Calculated properties

We ran MS-PBEl on a Cl_{O} center in LiBi3O4At2 (C2) (1 in 12) (remark: doubtful: it includes the strain energy of another functional's geometry) and found that its substitution energy E_sub is 2.43 eV.
When a Sn_{Mg} center (6-fold site) in Mg2Mo3O8 (P63mc) (1 in 4) is calculated with revTPSS (remark: doubtful: it includes the strain energy of another functional's geometry), the substitution energy E_sub is 3.49 eV.
When a S_{O} center in SrAgO2 (P4/mmm) (1 in 16) is calculated with DFT-r2SCAN (remark: doubtful), the substitution energy E_sub is 2.03 eV.
We ran r2SCAN+SOC on a Pt_{Au} center in Mg2Y3Au2AgIn (Cm) (1 in 6) (remark: doubtful: it includes the strain energy of another functional's geometry) and found that its substitution energy E_sub is -0.62 eV.
When a Cd_{Al} center (4-fold site) in SrAl (Cmcm) (1 in 16) is calculated with DFT-PBEsol, the substitution energy E_sub is -0.17 eV.
We ran DFT-PBEsol on an Os_{Ru} center (site 1 of 3) in Ca2Ru3CoGe4 (P-4m2) (1 in 9) (remark: doubtful: it relaxed to a cell whose proportions differ from the given one's by over 8%) and found that its substitution energy E_sub is 0.66 eV.
We ran DFT-r2SCAN on a S_{Te} center in AgAl3As2Te2 (P-4m2) (1 in 8) and found that its substitution energy E_sub is -0.93 eV.
We ran DFT-HSE06 on Cd substituting for Zn in AgZn4In (F-43m) (1 in 16) (remark: doubtful: it includes the strain energy of another functional's geometry) and found that its substitution energy E_sub is 0.05 eV.
When an Ag_{Nb} center (12-fold site) in Nb3B4 (C2/m) (1 in 15) is calculated with DFT-r2SCAN, the substitution energy E_sub is 5.03 eV.
When a Ni_{In} center in TiAl3-type Pd3In (I4/mmm) (1 in 8) is calculated with DFT-r2SCAN (remark: doubtful), the substitution energy E_sub is 2.36 eV.
When a S_{Se} center (site 2 of 2) in Mg2Cd2Se3Te (C2) (1 in 12) is calculated with DFT-r2SCAN, the substitution energy E_sub is -0.18 eV.
We ran r2SCAN+rVV10 on Sc substituting for Ti in TiTa2Nb5C4 (P3m1) (1 in 4) (remark: doubtful: it includes the strain energy of another functional's geometry) and found that its substitution energy E_sub is 0.75 eV.